DFT results

MgHf$_2$N$_3$I (space group P4/mmm), (110) surface, 6.7 Å film by GGA-PBE => computed band gap 0.53 eV
Sc3In2N5 (space group C2/m), (100) surface, 14.0 Å film by PET-OMAD-S (machine-learned potential) => surface energy 2.85 J/m²
NiSi2 (space group Fm-3m), (111) surface, 6.2 Å film by LDA (VWN) => density of states within about 0.2 eV of the Fermi level 0.439 states/eV per atom
HfTi2N3 (space group P-3m1), neutral N vacancy (next to 6 Ti), 24-atom cell, from the pure elements by PET-MAD-S 1.6 (machine-learned potential) => formation energy 2.88 eV
MgGeNSb (space group P3m1) by r²SCAN => density of states within about 0.4 eV of the Fermi level 0.050 states/eV per atom
cubic perovskite CsSnBr$_3$ by PET-OMat-S (machine-learned potential) => volume 41.1 Å³ per atom
TiTa$_2$Co$_9$ (space group P4/mmm) by GGA-PBEsol => lattice constant a 3.570 Å, lattice constant c 10.68 Å
Nb5Te4 (space group I4/m), neutral Nb interstitial, 27-atom cell, Te-rich by GGA-PBE (remark: doubtful: it includes the strain energy of another functional's geometry) => formation energy 4.74 eV
TaMoS$_2$Te$_2$ (space group P$\bar{6}$m2), substitutional Sb impurity at the Mo site (SbMo), 1 in 4 by PET-MAD-S 1.6 (machine-learned potential) (remark: doubtful: it includes the strain energy of another functional's geometry) => substitution energy 3.77 eV
BiSbI$_6$ (space group P312), sheet, 2 layers by PBE+D3(BJ) => cleavage energy 0.21 J/m²
Sc$_2$InN$_3$ (space group P2$_1$/m), (100) surface, 5.5 Å film by GGA-PBEsol => work function 5.27 eV
BiCuSeO (space group P4/nmm), (100) surface, 5.8 Å film by LDA => work function 4.24 eV
InGaS$_2$, neutral Ga vacancy (VGa) in a sheet, 36-atom cell, from the pure elements by r²SCAN+D4 (remark: doubtful: it includes the strain energy of another functional's geometry) => formation energy 2.78 eV
Na$_2$NiO$_2$ (space group Immm), neutral Ni vacancy (VNi), 35-atom cell by HSEsol (remark: doubtful) => computed widest gap near the Fermi level 1.582 eV
PbTi$_3$ (space group P6$_3$/mmc), (0001) surface, 7.0 Å film by LDA => mean distance to the nearest neighbour 2.816 Å, distance between the film's outermost nuclei 5.340 Å, shortest distance between two atoms 2.785 Å
AlNbO$_4$ (space group Cmmm), substitutional N impurity at the O site (NO) (next to 1 Al and 2 Nb), 1 in 16 by GGA-PBE => net spin moment of the cell 1 μB, largest spin moment on one atom 0.610 μB
GaAlAsSb (space group Cm), substitutional Hg impurity at the Ga site (HgGa) (next to 2 As and 2 Sb), 1 in 8 by r²SCAN => computed widest gap near the Fermi level 0.210 eV, computed gap between filled and empty levels 0.000 eV
cubic BAs (space group F$\bar{4}$3m), (110) surface, 20.4 Å film by GGA-PBE => electron affinity 4.75 eV
Al$_3$PAsSb (space group P3m1), substitutional Sn impurity at the P site (SnP), 1 in 4 by LDA (remark: doubtful: it includes the strain energy of another functional's geometry) => substitution energy 1.99 eV
pyrite-type RhTe$_2$, neutral Rh-on-Te antisite (RhTe), 24-atom cell, Te-rich by PET-MAD-S 1.6 (machine-learned potential) => formation energy 2.95 eV
MoRu (space group Pm$\bar{3}$m) by RPBE => volume 15.2 Å³ per atom
Mg3Zn5Te8 (space group Pmm2), neutral Mg vacancy (site 2 of 2), 32-atom cell by GGA-PBEsol (remark: doubtful: the moment doesn't fit the electron count, so bands are partly filled on this k-mesh) => computed widest gap near the Fermi level 1.055 eV, computed gap between filled and empty levels 0.000 eV
Te-I, (0001) surface, 5.9 Å film by GGA-PBE => distance between the film's outermost nuclei 3.394 Å
NbMnSi (space group P-62m), Ga substituting for Si (next to 6 Mn and 3 Nb), 11.1% Ga by WC => density of states within about 0.4 eV of the Fermi level 0.750 states/eV per atom, spin polarisation near the Fermi level 14.18 %, net spin moment of the cell 4.54 μB, largest spin moment on one atom 0.984 μB